Crystal	Case	Functional	Remark	Result
clean (110) facet of W	reaction C4H11OSi* → CH3* + C3H8OSi* at a full inhibitor layer of methoxytrimethylsilane (bound by SiMe3(OMe) → SiC4H11O* + ½ H2; 2.7 per nm²), lateral cell area: 1.48 nm²	r2SCAN+rVV10	other bonds change too; some of the layer's molecules broke further as it was packed	q_B(reacting W, TS) from Bader charge analysis -0.04 e; q_B(reacting C, TS) from Bader charge analysis 0.04 e; q_B(reacting O, TS) from Bader charge analysis -1.35 e
an O vacancy with added H near the interface of amorphous Al2O3 on amorphous InGa3Zn2O8	4.9 Å into the amorphous InGa3Zn2O8 from interface 1	HSE06	one site in one model; the passivant doesn't stay bonded at the defect; its depth differs with its charge	total spin magnetization in charge state +3 0.00 Bohr magnetons; nearest-neighbor distance of the H atom, to O, charge state +3 1.007 angstrom; IAO atomic charge of H for the defect in charge state +3 0.35 e